Simulation summary

Crystal & Space group & Theory & Bulk modulus B$_0$ [GPa] \\
\hline
orthorhombic TaPt & Pmma & PET-OMat-S (machine-learned potential) & 233 \\
orthorhombic WRuIrRh & Pmmm & DFT-PBEsol & 351 \\
tetragonal ZrTiPdIn & P4mm & DFT-PBEsol & 123 \\
orthorhombic ordered Cd$_{0.8}$Hg$_{0.2}$Te & Imm2 & PET-MAD-S 1.6 (machine-learned potential) & 37 \\
trigonal TaV$_3$C$_2$N$_2$ & P3m1 & DFT-PBEsol & 321 \\
rhombohedral AuLuTe2 & No. 166 & DFT-PBEsol & 40 \\
rhombohedral Mg$_2$TiGeSe$_6$ & R3 & DFT-PBEsol & 63 \\
tetragonal Hf$_2$MnAu & P4/mmm & HSE12s & 158 \\
monoclinic KSePTe & Cc & DFT-PBEsol & 11 \\
triclinic ordered MgAg$_2$SiSe$_{2.5}$S$_{1.5}$ & P1 & DFT-PBEsol & 55 \\
tetragonal InBN$_2$ & P-4m2 & DFT-PBEsol & 220 \\
rhombohedral TaHfC$_2$ & R3m & SevenNet-0 (machine-learned potential) & 269 \\
triclinic AgInSnTe$_3$Se & P1 & MACE-MPA-0+D3(BJ) (machine-learned potential) & 30 \\
hexagonal TiPtIn & P6$_3$/mmc & DFT-PBEsol & 161 \\
TaV3Pt4 & I4/mmm & PET-OMAD-S (machine-learned potential) & 247 \\
cubic Ir$_2$CuAl & Fm-3m & PET-OMat-S (machine-learned potential) & 225 \\